DFT results

With rev-vdW-DF2//r2SCAN+rVV10, we obtain for acetylacetone (enol) adsorbed on amorphous SiO2 with 2.1 OSiMe3 and 2.1 OH per nm² (associative (non-dissociative) adsorption at 0.69 nm⁻²) (remark: not checked against measurements; one small patch, and a learned potential made the glass; the surface is metastable, as it has a lower form; at best metastable, as a reacted form is lower in r2SCAN+rVV10) an Ead (negative values indicate attraction to the surface) of -0.66 eV. With RPBE-D3//r2SCAN+rVV10, we obtain for AlMe2(OiPr) adsorbed on hydroxylated monoclinic HfO2(-111), with 2.3 terminal OH and 2.3 bridging OH per nm² (associative (non-dissociative) adsorption at 0.76 nm⁻²) (remark: not checked against measurements; counts from the monomer, though the vapour can be largely dimers) an Ead (negative values indicate attraction to the surface) of -2.45 eV. Calculations on InMe3 adsorbed on Si(100)-(2×1), with one Cl on each dimer atom (associative (non-dissociative) adsorption at 0.85 nm⁻²) with HSE06-D3//r2SCAN+rVV10 (remark: not checked against measurements; at best metastable, as a reacted form is lower in r2SCAN+rVV10) yield an Ead (negative values indicate attraction to the surface) of -0.47 eV. With r2SCAN+rVV10, we obtain for AlMe2(OiPr) adsorbed on hydroxylated α-Al2O3(0001), with 15.3 bridging OH per nm² (associative (non-dissociative) adsorption at 0.73 nm⁻²) (remark: not checked against measurements; counts from the monomer, though the vapour can be largely dimers) an Ead (negative values indicate attraction to the surface) of -2.25 eV.